Computed values

## LaNiRuP2 in I-4m2
r2SCAN, with independent particles results
film's extinction coefficient k at 248 nm: 1.96
film's refractive index n at 248 nm: 2.25

## Ba2BiAlTe2Se3 in Pnma
r2SCAN with the gap of HSE06, with independent particles results
film's extinction coefficient k at 248 nm: 1.49
film's refractive index n at 248 nm: 2.75

## Co8Sn in I4/mmm
r2SCAN, with independent particles results
film's extinction coefficient k at 248 nm: 1.89
film's refractive index n at 248 nm: 1.36

## Ca3PbTe4 in Pm-3m
r2SCAN+rVV10 with the gap of HSE06, with independent particles results
film's extinction coefficient k at 248 nm: 2.02
film's refractive index n at 248 nm: 2.48

## LaAgTi2O6 in R32
r2SCAN with the gap of HSE06, with independent particles results
film's extinction coefficient k at 248 nm: 0.91
film's refractive index n at 248 nm: 2.78

## Li5Ag3Mg4Ge4Te16 in P-4
r2SCAN with the gap of HSE06, with independent particles results
film's extinction coefficient k at 248 nm: 1.63
film's refractive index n at 248 nm: 2.76

## CuPdO3 in C2/m
r2SCAN+U with the gap of HSE06, with independent particles results
film's extinction coefficient k at 248 nm: 2.30
film's refractive index n at 248 nm: 2.46

## Bi6O6TeBr4 in Amm2
r2SCAN with the gap of HSE06, with independent particles results
film's extinction coefficient k at 248 nm: 1.49
film's refractive index n at 248 nm: 3.10

## Bi8Te9 in R-3m
r2SCAN+rVV10, with independent particles results
film's extinction coefficient k at 248 nm: 1.85
film's refractive index n at 248 nm: 0.60

## BaBi3O4SeI in Pm
r2SCAN with the gap of HSE06, with independent particles results
film's extinction coefficient k at 248 nm: 1.56
film's refractive index n at 248 nm: 2.83

## SnWO4 in Pnna
r2SCAN with the gap of HSE06, with independent particles results
film's extinction coefficient k at 248 nm: 0.61
film's refractive index n at 248 nm: 2.58

## Bi2O2Se in I4/mmm
r2SCAN with the gap of HSE06, with independent particles results
film's extinction coefficient k at 248 nm: 2.60
film's refractive index n at 248 nm: 2.96

## Bi3Rh3O11 in P-3m1
r2SCAN, with independent particles results
film's extinction coefficient k at 248 nm: 1.93
film's refractive index n at 248 nm: 2.66

## Cu5Co3GaAlO10 in R3m
r2SCAN+U with the gap of HSE06, with independent particles results
film's extinction coefficient k at 248 nm: 1.57
film's refractive index n at 248 nm: 2.71

## Zr2Al4C5 in R-3m
r2SCAN+D4, with independent particles results
film's extinction coefficient k at 248 nm: 1.44
film's refractive index n at 248 nm: 2.85

## K2MgTe2 in Ibam
r2SCAN+rVV10 with the gap of HSE06, with independent particles results
film's extinction coefficient k at 248 nm: 1.41
film's refractive index n at 248 nm: 3.16

## AgRhO2 in P6_3/mmc
r2SCAN with the gap of HSE06, with independent particles results
film's extinction coefficient k at 248 nm: 1.38
film's refractive index n at 248 nm: 2.81

## orthorhombic Ruddlesden–Popper La4Ni3O10 in Cmce
r2SCAN, with independent particles results
film's extinction coefficient k at 248 nm: 0.44
film's refractive index n at 248 nm: 2.47

## Li2MgSiTe4 in I-4
r2SCAN with the gap of HSE06, with independent particles results
film's extinction coefficient k at 248 nm: 1.54
film's refractive index n at 248 nm: 2.88

## Li2BeSnTe4 in Pc
r2SCAN+rVV10 with the gap of HSE06, with independent particles results
film's extinction coefficient k at 248 nm: 1.72
film's refractive index n at 248 nm: 2.75

## ScHfIrPtSb2 in R3m
r2SCAN+rVV10 with the gap of HSE06, with independent particles results
film's extinction coefficient k at 248 nm: 2.12
film's refractive index n at 248 nm: 2.91

## Y2Bi12O14(TeO3)4TeSe2 in Fmm2
r2SCAN+rVV10 with the gap of HSE06, with independent particles results
film's extinction coefficient k at 248 nm: 1.59
film's refractive index n at 248 nm: 2.85

## BaPbTi2O6 in I4mm
r2SCAN with the gap of HSE06, with independent particles results
film's extinction coefficient k at 248 nm: 0.49
film's refractive index n at 248 nm: 3.20

## BaSrTi2O6 in P4/mmm
r2SCAN with the gap of HSE06, with independent particles results
film's extinction coefficient k at 248 nm: 0.86
film's refractive index n at 248 nm: 2.89

## ReRuB4 in P-6m2
r2SCAN, with independent particles results
film's extinction coefficient k at 248 nm: 2.35
film's refractive index n at 248 nm: 2.97

## Bi10Mo3O24 in C2
r2SCAN with the gap of HSE06, with independent particles results
film's extinction coefficient k at 248 nm: 0.59
film's refractive index n at 248 nm: 2.95

## LiCuMgGeTe4 in I-4
r2SCAN with the gap of HSE06, with independent particles results
film's extinction coefficient k at 248 nm: 1.45
film's refractive index n at 248 nm: 2.75

## CsRbCd2MnTe4 in Ima2
r2SCAN+rVV10 with the gap of HSE06, with independent particles results
film's extinction coefficient k at 248 nm: 1.48
film's refractive index n at 248 nm: 2.51

## Gd2Ir3Zn in R-3m
r2SCAN, with independent particles results
film's extinction coefficient k at 248 nm: 2.22
film's refractive index n at 248 nm: 1.74

## Hf3C in Immm
r2SCAN, with independent particles results
film's extinction coefficient k at 248 nm: 1.79
film's refractive index n at 248 nm: 2.16

## Bi2Ir2O7 in P21
r2SCAN, with independent particles results
film's extinction coefficient k at 248 nm: 1.15
film's refractive index n at 248 nm: 2.60

## BaIr2BeB in I4mm
r2SCAN, with independent particles results
film's extinction coefficient k at 248 nm: 1.49
film's refractive index n at 248 nm: 2.10